First-principles data

Mg14YSb [Amm2, No. 38]
functional: DFT-r2SCAN
nearest-neighbour Mg–Mg distance: 3.09 Å
first-neighbor distance r(Y–Sb): 3.14 Å

Mn2MgCs3Cl9 [R3m, No. 160]
functional: r2SCAN+U+rVV10
magnetic moment per atom: 0.00 Bohr magnetons per atom

AgRhCa [Imma, No. 74]
functional: DFT-r2SCAN
nearest-neighbour Rh–Rh distance: 2.73 Å
nearest-neighbour Ag–Ag distance: 2.74 Å
first-neighbor distance r(Ca–Rh): 3.16 Å

Ca2KAtO6 [R3, No. 146]
functional: r2SCAN shifted to the HSE06 gap
refractive index for 589 nm light polarised normal to the c axis: 1.91
refractive index at 589 nm for light polarized along c: 1.89

K2AsF8 [C2/m, No. 12]
functional: DFT-r2SCAN
F 2p electron count per atom (filled states): 5.5
fluorine 2p band centre (filled states only, valence band top at zero): -2.60 eV

Zn3Sc4Ge [R-3m, No. 166]
functional: DFT-r2SCAN
volume per atom: 18.4 Å³ per atom

AgAl [P-6m2]
functional: DFT-r2SCAN
real part of the dielectric function at 633 nm: -16
ε″(633 nm): 37

Pt4Sr2Si3Sb [P-4m2, No. 115]
functional: DFT-r2SCAN
reflectance at 450 nm: 54 %
reflectance at 550 nm: 56 %
reflectance at 633 nm: 63 %
reflectance at 650 nm: 64 %

VAsO2 [C2/m, No. 12]
functional: DFT-HSE06
calculated electronic band gap: 0.00 eV

LaTlGeS4 [P21/m, No. 11]
functional: r2SCAN+rVV10
electron DOS effective mass: 0.74 m₀
CB effective density of states at 300 K: 1.6e+19 cm^-3
energy of the next conduction band above the lowest one: 0.55 eV
mh: 0.88 m₀
hole DOS effective mass: 2.1 m₀
effective valence band density of states (300 K): 7.7e+19 cm^-3

NbCu2NaS4 [Ama2, No. 40]
functional: DFT-r2SCAN
Cu 3d electron count per atom (filled states): 9.6
copper 3d band centre (filled states only, valence band top at zero): -2.12 eV
Nb 4d electron count per atom (filled states): 4.1
S 3p electron count per atom (filled states): 4.7
sulfur 3p band centre (filled states only, valence band top at zero): -3.06 eV

Mn4Co8Ga3Si [R-3m]
functional: DFT-r2SCAN
electronic density of states at the Fermi level N(EF): 0.50 per eV per atom

IrRh2RuLa8 [P2/m, No. 10]
functional: DFT-r2SCAN
resistivity × MFP, worst axis: 30.5 ×10⁻¹⁶ Ω m²

PuTh2Rb3Se6 [C2/m, No. 12]
functional: r2SCAN+rVV10
volume per atom: 31.8 Å³ per atom

orthorhombic NH4BF4
functional: r2SCAN+rVV10
electron m* (∥ a): 0.60 m₀
me*[001]: 0.60 m₀
effective mass of electrons along the crystallographic b axis: 0.61 m₀

Al5AgPtSr [Imm2, No. 44]
functional: DFT-r2SCAN
volume per atom: 19.3 Å³ per atom

Zr2N [I41/amd, No. 141]
functional: DFT-r2SCAN
remark: metallic, and in good metals electrons carry most of the heat
Wiedemann–Franz estimate of κe at T = 300 K: 16 W m⁻¹ K⁻¹
bulk/shear modulus ratio: 1.84
longitudinal sound velocity: 6.64 km s⁻¹
transverse speed of sound: 3.73 km s⁻¹
average sound speed v_avg: 4.15 km s⁻¹
ΘD: 486 K
κ_min: 1.2 W m⁻¹ K⁻¹

Be26CeLa [F432, No. 209]
functional: DFT-r2SCAN
volume per atom: 9.9 Å³ per atom

Fe [Fd-3m, No. 227]
functional: DFT-r2SCAN
average Bader charge of Fe: 0.00 e

AgCu2O4 [I41/a]
functional: DFT-r2SCAN
resistivity × MFP, worst axis: 42.2 ×10⁻¹⁶ Ω m²

RuMnHf2 [Fm-3m, No. 225]
functional: DFT-r2SCAN
on-site magnetic moment m_Hf: -0.14 Bohr magnetons

Al5Pt3La [Pnma, No. 62]
functional: DFT-r2SCAN
average Bader charge of La: 1.59 e
average Bader charge of Pt: -3.59 e
average Bader charge of Al: 1.84 e

Pt3VCa2Si4 [P-4m2, No. 115]
functional: DFT-r2SCAN
mean atoms-in-molecules (AIM) basin volume for Ca: 12.9 Å³
mean atoms-in-molecules (AIM) basin volume for V: 12.5 Å³
mean atoms-in-molecules (AIM) basin volume for Pt: 26.2 Å³
mean atoms-in-molecules (AIM) basin volume for Si: 14.6 Å³

Ti3O3N2 [Cmc21, No. 36]
functional: r2SCAN shifted to the HSE06 gap
n (E ∥ a, λ = 589 nm): 2.68
refractive index along the b axis at 589 nm: 2.91
refractive index at 589 nm for light polarized along c: 2.81

VTa2Sb [Ama2, No. 40]
functional: DFT-r2SCAN
real part of the dielectric function at 633 nm: 4.5
ε″(633 nm): 31

Al3IrHf3Si2 [P-62m, No. 189]
functional: DFT-r2SCAN
B0: 149 GPa

La5Os2O12 [C2/m]
functional: DFT-HSE06
calculated smallest direct gap: 1.26 eV

ZrMg7 [I4/mmm, No. 139]
functional: DFT-r2SCAN
magnetic moment per atom: 0.00 Bohr magnetons per atom

ZnSnSi2O6 [C2/c]
functional: DFT-r2SCAN
B0: 80 GPa

HfP2O7 [Pnnm, No. 58]
functional: DFT-r2SCAN
Hf 5d electron count per atom (filled states): 1.7
hafnium 5d band centre (filled states only, valence band top at zero): -4.14 eV
P 3p electron count per atom (filled states): 1.0
phosphorus 3p band centre (filled states only, valence band top at zero): -5.50 eV
O 2p electron count per atom (filled states): 5.0
oxygen 2p band centre (filled states only, valence band top at zero): -2.94 eV

BiAc2LiS5 [Cmc21, No. 36]
functional: DFT-r2SCAN
convex hull distance ΔE_hull: 9 meV/atom
energy of cohesion: 4.63 eV per atom
ρ: 6.26 g/cm^3
ΔEf with SOC: -1.738 eV per atom

LiCrP2O7 [P21]
functional: r2SCAN+U
first-neighbor distance r(P–O): 1.51 Å
first-neighbor distance r(Li–O): 1.94 Å
first-neighbor distance r(Cr–O): 1.95 Å